Calculated properties

Within DFT (r2SCAN), rhombohedral TlGaO2 [R32] is found to have a modulus of rigidity (G) of 23 GPa and an elastic modulus (E) of 62 GPa. rhombohedral Fe2Pd3 [R-3m] was studied in DFT (r2SCAN), where its modulus of rigidity (G) equals 62 GPa and its elastic modulus (E) equals 166 GPa. cubic NaBiS2 [Fd-3m] was studied in DFT (r2SCAN), where its modulus of rigidity (G) equals 29 GPa and its elastic modulus (E) equals 72 GPa. Within DFT (r2SCAN), tetragonal Na2CdO2 [I4/mmm] is found to have a modulus of rigidity (G) of 19 GPa and an elastic modulus (E) of 50 GPa. monoclinic HfTiNb2C4 [P2/m] was studied in DFT (r2SCAN), where its modulus of rigidity (G) equals 208 GPa and its elastic modulus (E) equals 500 GPa. Within DFT (r2SCAN), hexagonal Hf3Ge2Nb2N4 [P-6m2] is found to have a modulus of rigidity (G) of 117 GPa and an elastic modulus (E) of 298 GPa. Within DFT (r2SCAN), monoclinic BiInHf2O8 [P2] is found to have a modulus of rigidity (G) of 65 GPa and an elastic modulus (E) of 172 GPa. triclinic Gd8Si8O27 [P1] was studied in DFT (r2SCAN), where its modulus of rigidity (G) equals 49 GPa and its elastic modulus (E) equals 131 GPa. Ag2TiS3 [P31m] was studied in r²SCAN+rVV10, where its modulus of rigidity (G) equals 19 GPa and its elastic modulus (E) equals 53 GPa. Cs2Li2SiO4 [P-1] was studied in DFT (r2SCAN), where its modulus of rigidity (G) equals 22 GPa and its elastic modulus (E) equals 57 GPa. CoGa3 [Cmmm] was studied in DFT (r2SCAN), where its modulus of rigidity (G) equals 67 GPa and its elastic modulus (E) equals 168 GPa. Within r²SCAN+rVV10, monoclinic Bi(HSeO3)(SeO3) [Cc] is found to have a modulus of rigidity (G) of 17 GPa and an elastic modulus (E) of 43 GPa. Within DFT (r2SCAN), rhombohedral BaMg2(AsO4)2 [R-3] is found to have a modulus of rigidity (G) of 47 GPa and an elastic modulus (E) of 114 GPa. Within DFT (r2SCAN), monoclinic Hf2As4O13 [P21] is found to have a modulus of rigidity (G) of 31 GPa and an elastic modulus (E) of 69 GPa. Within DFT (r2SCAN), cubic Sc3ZrN [Pm-3m] is found to have a modulus of rigidity (G) of 53 GPa and an elastic modulus (E) of 135 GPa. Within DFT (r2SCAN), monoclinic Ag4Hg4V3O12(AsO4) [C2] is found to have a modulus of rigidity (G) of 13 GPa and an elastic modulus (E) of 36 GPa. Within DFT (r2SCAN), orthorhombic NaGaGeO4 [Pna21] is found to have a modulus of rigidity (G) of 27 GPa and an elastic modulus (E) of 68 GPa. Co4Ni16OsPt19 [I-4] was studied in DFT (r2SCAN), where its modulus of rigidity (G) equals 101 GPa and its elastic modulus (E) equals 264 GPa. Within DFT (r2SCAN), rhombohedral Co3Pd [R-3m] is found to have a modulus of rigidity (G) of 90 GPa and an elastic modulus (E) of 235 GPa. monoclinic AgPd7O12 [P2/m] was studied in DFT (r2SCAN), where its modulus of rigidity (G) equals 64 GPa and its elastic modulus (E) equals 174 GPa. tetragonal CuGaSiTe4 [I-4] was studied in r²SCAN+rVV10, where its modulus of rigidity (G) equals 23 GPa and its elastic modulus (E) equals 58 GPa. Within DFT (r2SCAN), tetragonal BaTi2As2O [P4/mmm] is found to have a modulus of rigidity (G) of 43 GPa and an elastic modulus (E) of 111 GPa. Within DFT (r2SCAN), LuNb3O6 [P6322] is found to have a modulus of rigidity (G) of 115 GPa and an elastic modulus (E) of 281 GPa. rhombohedral AlGeTe [R-3m] was studied in r²SCAN+D4, where its modulus of rigidity (G) equals 18 GPa and its elastic modulus (E) equals 45 GPa. Within DFT (r2SCAN), milotaite (PdSbSe) is found to have a modulus of rigidity (G) of 35 GPa and an elastic modulus (E) of 94 GPa. MgGa2GeP4 [Pc] was studied in DFT (r2SCAN), where its modulus of rigidity (G) equals 44 GPa and its elastic modulus (E) equals 111 GPa. triclinic Na3CuNb4O12 [P-1] was studied in DFT (r2SCAN), where its modulus of rigidity (G) equals 39 GPa and its elastic modulus (E) equals 102 GPa. Within DFT (r2SCAN), needle-like SrHfSe3 [Pnma] is found to have a modulus of rigidity (G) of 36 GPa and an elastic modulus (E) of 91 GPa. Within DFT (r2SCAN), monoclinic SnGeF8 [C2/m] is found to have a modulus of rigidity (G) of 17 GPa and an elastic modulus (E) of 40 GPa. hexagonal RePt [P-6m2] was studied in DFT (r2SCAN), where its modulus of rigidity (G) equals 142 GPa and its elastic modulus (E) equals 376 GPa. KSc2Hf3B8O2 [R-3m] was studied in DFT (r2SCAN), where its modulus of rigidity (G) equals 148 GPa and its elastic modulus (E) equals 353 GPa. Within DFT (r2SCAN), Gd4Bi2O9 [I4/m] is found to have a modulus of rigidity (G) of 36 GPa and an elastic modulus (E) of 95 GPa.